Computed values

crystal; space group; functional; result
Cs2HgS2; Pbam; r2SCAN+rVV10; "mass per unit volume 4.86 g/cm³; energy above the lowest-energy combination of other phases -57 meV atom⁻¹; atomisation energy per atom 2.74 eV atom⁻¹"
LaGeSi; I-4m2; r²SCAN; volume per atom 23.0 Å^3/atom
AlInSb2; R3m; HSE; calculated minimum direct band gap 1.17 eV
ReOsB4; P-6m2; time-dependent LDA; main EELS peak energy (TDDFT) 28.1 eV
Li4Ge3Te6; C2; HSE; "calculated minimum direct band gap 1.70 eV; calculated E_gap with SO coupling 0.97 eV"
NbO2Br; Ama2; vdW-DF-cx; formation energy -2.20 eV atom⁻¹
AuRb; Pm-3m; r²SCAN; magnetic moment 0.00 μB/atom
ZnAlSbSe; Pmm2; a calculation of effective masses (r2SCAN on HSE06's structure, without spin-orbit coupling); "average hole effective mass 0.30 m0; electron effective mass for density of states calculations 0.13 m0; smallest principal value of the conduction-band effective mass tensor 0.13 m0; electron effective mass in the heaviest direction 0.15 m0; energy separation to the next conduction band at the CBM 0.78 eV; hole density-of-states effective mass 0.81 m0"